Calculated properties

PuThBa2O6 in C2/m was studied in r²SCAN+U, where its 5p-projected electron count per Ba site in the occupied bands equals 5.9, its Ba 5p-band center vs. VBM (occupied states) equals -12.01 eV, its 6d-projected electron count per Th site in the occupied bands equals 1.5, its Th 6d-band center vs. VBM (occupied states) equals -3.40 eV, its 5f-projected electron count per Th site in the occupied bands equals 0.7 and its Th 5f-band center vs. VBM (occupied states) equals -2.37 eV.

Within r²SCAN+U+rVV10, Bi2CuF12 in P-1 is found to have a 2p-projected electron count per F site in the occupied bands of 5.5 and a F 2p-band center vs. VBM (occupied states) of -2.25 eV.

PuNpAc2N6 in P21/c was studied in r²SCAN, where its 6d-projected electron count per Ac site in the occupied bands equals 1.2, its Ac 6d-band center vs. VBM (occupied states) equals -2.83 eV, its 5f-projected electron count per Ac site in the occupied bands equals 0.4, its Ac 5f-band center vs. VBM (occupied states) equals -2.54 eV, its 6d-projected electron count per Np site in the occupied bands equals 1.9 and its Np 6d-band center vs. VBM (occupied states) equals -3.35 eV.

SnTl2K2O6 in C2/m was studied in r²SCAN, where its 3p-projected electron count per K site in the occupied bands equals 6.0, its K 3p-band center vs. VBM (occupied states) equals -12.07 eV, its 6s-projected electron count per Tl site in the occupied bands equals 0.8, its Tl 6s-band center vs. VBM (occupied states) equals -4.93 eV, its 6p-projected electron count per Tl site in the occupied bands equals 0.7 and its Tl 6p-band center vs. VBM (occupied states) equals -2.49 eV.